First-principles data

the reaction W(C6H6)2(g) + 3 H2(g) → W(s) + C6H6(g) + 3 C2H4(g) | optB88-vdW//rev-vdW-DF2 (remark: this method missed its lab check, putting depositions too far uphill) | ZPE-uncorrected reaction energy (electronic energies only): -1.94 eV | ΔG_rxn (200 °C, each gas at 1 bar): -2.15 eV | ΔG_rxn (300 °C, each gas at 1 bar): -2.28 eV | ΔG_rxn (400 °C, each gas at 1 bar): -2.40 eV
balanced reaction 3 HfF4 + 6 N2H4 → Hf3N4 + 2 N2 + 4 NH3 + 12 HF (solid Hf3N4, all other species gaseous) | optB88-vdW//rev-vdW-DF2 (remark: this method missed its lab check, putting depositions too far uphill) | ZPE-uncorrected reaction energy (electronic energies only): 2.77 eV | ΔG_rxn (200 °C, each gas at 1 bar): -3.33 eV | ΔG_rxn (300 °C, each gas at 1 bar): -4.42 eV | ΔG_rxn (400 °C, each gas at 1 bar): -5.53 eV
reaction Ru(EtCp)2(g) + Al(C2H5)3(g) → RuAl(s) + 11/6 EtCpH(g) + 7/2 C2H4(g) + 1/6 CH4(g), EtCpH: 1-ethylcyclopentadiene | rev-vdW-DF2 (remark: this method missed its lab check, putting depositions too far uphill) | ZPE-uncorrected reaction energy (electronic energies only): 1.48 eV | ΔG_rxn (200 °C, each gas at 1 bar): -1.28 eV | ΔG_rxn (300 °C, each gas at 1 bar): -1.81 eV | ΔG_rxn (400 °C, each gas at 1 bar): -2.32 eV
the reaction Ni(iPr-amd)2(g) + Al(C2H5)3(g) → NiAl(s) + 2 CH3CH(CH3)NC(CH3)NC(CH3)CH3(g) + 3 C2H4(g) + 5/2 H2(g), iPr-amd: N,N'-diisopropylacetamidinate | rev-vdW-DF2 (remark: this method missed its lab check, putting depositions too far uphill) | ZPE-uncorrected reaction energy (electronic energies only): 2.13 eV | ΔG_rxn (200 °C, each gas at 1 bar): -2.42 eV | ΔG_rxn (300 °C, each gas at 1 bar): -3.22 eV | ΔG_rxn (400 °C, each gas at 1 bar): -4.00 eV
reaction 5 Ti(CH3)2Cp2(g) + 13 SiCl4(g) + 36 H2(g) → Ti5Si3(s) + 10 cyclo[CH(SiH3)CHCHCHCH](g) + 5 C2H4(g) + 52 HCl(g) | RPBE//rev-vdW-DF2 (remark: this method missed its lab check, putting depositions too far uphill) | ZPE-uncorrected reaction energy (electronic energies only): 41.94 eV | ΔG_rxn (200 °C, each gas at 1 bar): 28.53 eV | ΔG_rxn (300 °C, each gas at 1 bar): 25.83 eV | ΔG_rxn (400 °C, each gas at 1 bar): 23.18 eV
reaction Co(iPr-amd)2(g) + Si2Cl6(g) → CoSi2(s) + 6 C2H4(g) + 4 HCN(g) + 6 HCl(g), iPr-amd: N,N'-diisopropylacetamidinate | r2SCAN+rVV10//rev-vdW-DF2 (remark: this method missed its lab check, putting depositions too far uphill) | ZPE-uncorrected reaction energy (electronic energies only): 16.76 eV | ΔG_rxn (200 °C, each gas at 1 bar): 4.93 eV | ΔG_rxn (300 °C, each gas at 1 bar): 2.78 eV | ΔG_rxn (400 °C, each gas at 1 bar): 0.65 eV
the reaction TaI5(g) + 3/2 [AlI3]2(g) + 7 H2(g) → Al3Ta(s) + 14 HI(g) | r2SCAN+rVV10//rev-vdW-DF2 (remark: this method missed its lab check, putting depositions too far uphill) | ZPE-uncorrected reaction energy (electronic energies only): 12.30 eV | ΔG_rxn (200 °C, each gas at 1 bar): 8.64 eV | ΔG_rxn (300 °C, each gas at 1 bar): 7.98 eV | ΔG_rxn (400 °C, each gas at 1 bar): 7.32 eV
reaction MoH2Cp2(g) + 5 SiH2I2(g) → MoSi2(s) + 2 cyclo[CH(SiI3)CHCHCHCH](g) + SiI4(g) + 6 H2(g) | r2SCAN+rVV10//rev-vdW-DF2 (remark: this method missed its lab check, putting depositions too far uphill) | ZPE-uncorrected reaction energy (electronic energies only): -1.76 eV | ΔG_rxn (200 °C, each gas at 1 bar): -3.13 eV | ΔG_rxn (300 °C, each gas at 1 bar): -3.38 eV | ΔG_rxn (400 °C, each gas at 1 bar): -3.64 eV